Simulation summary

- (0001)-oriented Y2O3 surface (R-3c), 10.1 Å film: HSE06@PBE calculated band gap 3.78 eV [experimental value: bulk Y2O3 (Ia-3): band gap 5.7 eV]